[PET-OMat-S (machine-learned potential)] SnF2 (space group P4_12_12): softest optical mode frequency at q = 0 (negative if unstable) = 29.28 cm^-1
[r²SCAN] Ge2SSe (space group Pmn21) (remark: doubtful: it includes the strain energy of another functional's geometry): E_f = -0.21 eV/atom
[LDA] Lu3In2N5 (space group C2/m) (remark: doubtful): E_f = -1.39 eV/atom
[PBE+D3(BJ)] Y2Te2S (space group R-3m), on the lattice of Bi2Te2S: theoretical E_gap = 0.61 eV